When a surface O atom (bonded to H and 2 Hf; accepting an H bond from O; 0.3 Å below the adsorbate-free surface's top heavy atom) beside reacted Cl2 (split into Cl (on Hf) and Cl (on N)) on aminated m-HfO2(001) (3.8 μ-NH2 nm⁻², 3.8 μ-OH nm⁻²) (at a coverage of 0.95/nm²) is calculated with r2SCAN+rVV10 (remark: the surface is metastable, as it has a lower form; other products may be lower), the O–H bond length is 0.97 angstrom, the minimum O–Hf bond length is 2.15 angstrom, the max. O-Hf bond distance is 2.16 angstrom and the H···A hydrogen-bond length (accepted from O) is 1.68 angstrom.
We ran r2SCAN+rVV10 on a surface O atom (bonded to H and 2 Al, and to Al of the adsorbate; donating 2 H bonds to O; level with the adsorbate-free surface's top heavy atom; one of 2 alike) beside the adsorbed product of the step O-AlMeCl* + O3 → O-AlCl(OOOMe)* (earlier: AlMe2Cl monomer binds at O-H and loses Me as CH4) on hydroxylated α-Al2O3(0001) surface with 15.3 bridging OH groups per nm² (at a coverage of 0.73/nm²) (remark: the product may have lower forms) and found that its O–H bond length is 0.99 angstrom, its minimum O–Al bond length is 1.91 angstrom, its max. O-Al bond distance is 2.03 angstrom, its O(surface)-Al(adsorbate) bond distance is 1.94 angstrom and its shortest H···O distance as hydrogen-bond donor is 1.73 angstrom.
When a surface O atom (bonded to H and 3 Y; 0.6 Å below the adsorbate-free surface's top heavy atom) beside reacted hexafluoroacetylacetone (enol) (split into C5HF6O2 (on Y) and H (on O)) on OH-terminated bixbyite Y2O3(111) with a bridging OH density of 3.1 nm⁻² (at a coverage of 0.52/nm²) is calculated with r2SCAN+rVV10 (remark: other products may be lower), the O–H bond length is 0.96 angstrom, the minimum O–Y bond length is 2.34 angstrom and the max. O-Y bond distance is 2.49 angstrom.
When a surface O atom (bonded to H and Sn, and to Zn of the adsorbate; donating an H bond to O; 0.1 Å above the adsorbate-free surface's top heavy atom) beside the adsorbed product of the step O-ZnEt* + H2O → O-Zn(OH)* + C2H6 (earlier: ZnEt2 binds at O-H and loses Et as C2H6) on hydroxylated rutile SnO2(110), with 4.7 terminal OH and 4.7 bridging OH per nm² (coverage 0.78 per nm²) is calculated with r2SCAN+rVV10 (remark: the product may have lower forms), the O–H bond length is 0.98 angstrom, the O–Sn bond length is 2.06 angstrom, the O(surface)-Zn(adsorbate) bond distance is 1.96 angstrom and the r(H···O) as hydrogen-bond donor is 1.99 angstrom.
We ran r2SCAN+rVV10 on a surface O atom (bonded to H and Si, and to Ga of the adsorbate; donating an H bond to O; 0.1 Å below the adsorbate-free surface's top heavy atom) beside intact adsorbed GaCl3 on (2×1)-reconstructed Si(100) surface with one Si–OH and one Si–H per dimer, all Si–OH on the same side of the row (at a coverage of 0.85/nm²) (remark: the surface is metastable, as it has a lower form) and found that its O–H bond length is 0.99 angstrom, its O–Si bond length is 1.74 angstrom, its O(surface)-Ga(adsorbate) bond distance is 1.95 angstrom and its r(H···O) as hydrogen-bond donor is 1.84 angstrom.
When a surface O atom (bonded to H and Si, and to Hf of the adsorbate; 0.1 Å above the adsorbate-free surface's top heavy atom) beside the adsorbed product of the step O-Hf(NEtMe)3* + HCOOH → O-Hf(NEtMe)2(O2CH)* + HNEtMe (earlier: Hf(NEtMe)4 binds at O-H and loses NEtMe as HNEtMe) on α-cristobalite SiO2(101) slab with single (Q3) silanols at a coverage of 4.9 nm⁻² (at a coverage of 0.61/nm²) is calculated with r2SCAN+rVV10 (remark: the product may have lower forms), the O–H bond length is 0.96 angstrom, the O–Si bond length is 1.67 angstrom and the O(surface)-Hf(adsorbate) bond distance is 2.47 angstrom.